Calculated properties

With HSE06 on r2SCAN geometries, we obtain for Si_i at the Frank partial (vacancy type) in silicon [Fd-3m, No. 227] (Burgers vector 1/3⟨111⟩, line along ⟨110⟩, fault plane (111), core structure: 5/7 ring, with every atom fourfold, one defect per 15.4 Å of line) (remark: the same calculation in r2SCAN missed its lab check; may include the metastable core's own relaxation) an E_b to the dislocation (E_b > 0 attractive), E_F at midgap, q_core = 0, q_bulk = +2 of 2.82 eV and an E_b to the dislocation (q = 0, E_b > 0 attractive) of 3.12 eV.
With dielectric-dependent r2SCAN hybrid on r2SCAN geometries, we obtain for substitutional Be on the Ga site at the Ga core of the undissociated 60° dislocation in gallium arsenide [F-43m, No. 216] (Burgers vector 1/2⟨110⟩, line along ⟨110⟩, glide plane (111), core structure: glide set, with a 5/7 ring and a single period, one defect per 16.0 Å of line) (remark: the same calculation in r2SCAN missed its lab check in Si; includes the potential of a charged line, which depends on the cell) an E_b to the dislocation (q = -1, E_b > 0 attractive) of 0.29 eV.
Calculations on fluorine on the nitrogen sublattice at a threading edge dislocation with b = 1/3⟨11-20⟩ in gallium nitride [P63mc, No. 186] (Burgers vector 1/3⟨11-20⟩, line along [0001], glide plane (1-100), core structure: 5/7 ring, one defect per 10.4 Å of line) with r2SCAN (remark: this method missed its lab check in Si) yield a binding energy to the dislocation (positive = attractive) at a Fermi level 1.14 eV above the VBM of 2.70 eV and a binding energy to the dislocation (positive = attractive) at a Fermi level 1.99 eV above the VBM of 4.40 eV.
With HSE06 on r2SCAN geometries, we obtain for Fe on Si's site at the C core of the Lomer edge dislocation in SiC [F-43m] (Burgers vector 1/2⟨110⟩, line along ⟨110⟩, glide plane (001), core structure: 5/7 ring, one defect per 12.3 Å of line) (remark: the same calculation in r2SCAN missed its lab check in Si; the crystal between the cell's cores is strongly sheared) a binding energy to the dislocation (positive = attractive) at a Fermi level 0.34 eV above the VBM of 1.31 eV and a binding energy to the dislocation (positive = attractive) at a Fermi level 2.18 eV above the VBM of 1.50 eV.
Calculations on Al-site Na at a c-type TSD in aluminum nitride [P63mc, No. 186] (Burgers vector [0001], line along [0001], lowest core structure found, one defect per 10.0 Å of line) with HSE06 on r2SCAN geometries (remark: the same calculation in r2SCAN missed its lab check in Si) yield a binding energy to the dislocation (positive = attractive) at a Fermi level 1.8 eV above the VBM of 5.74 eV and a binding energy to the dislocation (positive = attractive) at a Fermi level 3.94 eV above the VBM of 3.65 eV.
Calculations on V_In at the P core of the 30° Shockley partial dislocation in indium phosphide [F-43m, No. 216] (Burgers vector 1/6⟨112⟩, line along ⟨110⟩, glide plane (111), core structure: glide set, with its core atoms paired along the line, one defect per 16.7 Å of line) with HSE06 on r2SCAN geometries (remark: the same calculation in r2SCAN missed its lab check in Si; includes the potential of a charged line, which depends on the cell; a neighbour fills the vacancy at the core or in the bulk) yield an E_b to the dislocation (q = +1, E_b > 0 attractive) of 0.96 eV and an E_b to the dislocation (q = -3, E_b > 0 attractive) of 1.16 eV.
With r2SCAN on PBEsol geometries, we obtain for indium replacing tantalum at the pure screw (1/2)⟨111⟩ dislocation in tantalum [Im-3m, No. 229] (Burgers vector 1/2⟨111⟩, line along ⟨111⟩, one defect per 8.5 Å of line) (remark: this method missed its lab check) a binding energy to the dislocation (positive = attractive) of 0.04 eV.
Calculations on interstitial carbon atom at a 90° Shockley partial dislocation in germanium [Fd-3m, No. 227] (Burgers vector 1/6⟨112⟩, line along ⟨110⟩, glide plane (111), core structure: glide set, with the double-period reconstruction, one defect per 16.1 Å of line) with HSE06 on r2SCAN geometries (remark: the same calculation in r2SCAN missed its lab check in Si; the core shifts or is rebuilt, so it depends on the defects' spacing; an electronic state is unsure) yield a binding energy to the dislocation (positive = attractive) at a Fermi level 0.04 eV above the VBM of 1.72 eV and a binding energy to the dislocation (positive = attractive) at a Fermi level 0.61 eV above the VBM of 2.01 eV.
Calculations on substitutional Bi on the Pt site at the 1/2⟨110⟩ 60° dislocation in platinum [Fm-3m, No. 225] (Burgers vector 1/2⟨110⟩, line along ⟨110⟩, glide plane (111), one defect per 8.3 Å of line) with r2SCAN on PBEsol geometries (remark: this method missed its lab check in other metals) yield a binding energy to the dislocation (positive = attractive) of 1.10 eV.